crystal, space group, case, method, remark, result
"Si(100)(2×1)-H, one H atop each dimer atom", -, "etch step (*Si)2(*SiH)SiH + NH3(g) → (*Si)(*SiH)SiH(NH2) + *SiH (NH3 breaking the Si-Si back bond), surface area of 1.18 nm² per cell", ωB97M-V//r2SCAN+rVV10, r2SCAN+rVV10 missed its lab check on barriers; a higher saddle may lie on the way, activation barrier (from the adsorbed state) 1.65 eV; transition-state energy (relative to the separated reactants) 1.34 eV; reverse barrier 1.12 eV; overall barrier (largest rise from any state to a later one) 1.65 eV
2H-WS2, P6_3/mmc, "H interstitial defect (H_i), 2H polytype, at the measured lattice, charge -1, Cs symmetry, local vibrational mode: the highest of 4, mainly a stretch of S-H", r2SCAN, "rough, as the stretch pulls hard on its neighbours", harmonic wavenumber 1520 cm-1; harmonic wavenumber (D in place of the defect's H) 1084 cm-1
SiCl2I2 adsorbate on the Si termination of hexagonal MoSi2(10-11), -, -, detailed balance with unit sticking on r2SCAN+rVV10//rev-vdW-DF2, the same calculation in rev-vdW-DF2 missed its lab check on binding energies, log10 of the desorption rate constant in s⁻¹ (200 °C) 11.0; log10 of the desorption rate constant in s⁻¹ (300 °C) 12.0; log10 of the desorption rate constant in s⁻¹ (400 °C) 12.7
β-Si3N4(0001) functionalized with NH2 at 6.0/nm² and NH at 6.0/nm², -, "band of the antisymmetric N-H stretch of weakly hydrogen-bonded NH2 bonded to Si (4 modes per cell) at the reacting site before the step N-MoF5* + NH3 → N-MoF4(NH2)* + HF (earlier: MoF6 binds at N-H and loses F as HF; one surface proton had also moved), in-plane cell area of 1.5 nm²", rev-vdW-DF2, such values missed their lab check in r2SCAN+rVV10, harmonic wavenumber (intensity-weighted mean) 3506 cm-1